clean W(110) surface, reaction Mo(NtBu)2(NMe2)2 → Mo(NtBu)2(NMe2)* + NMe2* (Mo(NtBu)2(NMe2)2 = bis(tert-butylimido)bis(dimethylamido)molybdenum) at a full inhibitor layer of ethanol (bound by EtOH → C2H5O* + ½ H2; 6.7 per nm²), less one molecule per cell,, simulation cell cross-section 1.48 nm² by r2SCAN+rVV10 (remark: its electronic state is in doubt; the reference layer relaxed to a lower form) => Bader partial charge on the reacting W atom in the transition-state structure 0.68 e, Bader partial charge on the reacting Mo atom in the transition-state structure 2.01 e, Bader partial charge on the reacting N atom in the transition-state structure -1.15 e